{"compound": "cubic Se2 V1", "space_group": "No. 205", "method": "HSE06+D3", "calculated least direct gap [eV]": 1.82, "density [g/cm³]": 5.98, "energy above competing phases [meV/atom]": -70}
{"compound": "ZnFe3N4", "space_group": "P-43m", "method": "r2SCAN", "bulk modulus [GPa]": 164}
{"compound": "triclinic Ge1 In2 Te4", "space_group": "No. 1", "method": "r²SCAN+rVV10", "calculated band gap [eV]": 0.51}
{"compound": "tetragonal Be32 C26 Mg2 Ta7 V2", "space_group": "No. 123", "method": "r2SCAN", "magnetic moment [μB per atom]": 0.00}
{"compound": "Mo2Si2O7", "space_group": "P21/c", "method": "r²SCAN+DMFT at 600 K, paramagnetic", "largest instantaneous local moment along one axis by DMFT [μB]": 2.51, "gap of the paramagnet by DMFT [eV]": 0.0}
{"compound": "NaLi2MnAl3O7", "space_group": "R3m", "method": "r²SCAN+U, by a search for non-collinear orders", "net moment with spins free to turn [μB per formula unit]": 0.00}
{"compound": "orthorhombic Ag3 Hf1", "space_group": "No. 59", "method": "r2SCAN", "density [g/cm³]": 11.64, "cohesive energy [eV/atom]": 3.72, "states at Fermi level [per eV per atom]": 0.516}
{"compound": "hexagonal Ni1 Rh2 Sb3", "space_group": "No. 194", "method": "r²SCAN+rVV10", "density [g/cm³]": 8.98, "energy above competing phases [meV/atom]": 269, "cohesive energy [eV/atom]": 4.34, "states at Fermi level [per eV per atom]": 0.69}